First-principles data

Task: estimate the PBEsol+DMFT result for Mn2N in P42/mnm.
Answer: largest long-lived d-shell local moment in the paramagnetic state 3.153 μ_B and largest equal-time local magnetic moment of any d shell 3.457 μ_B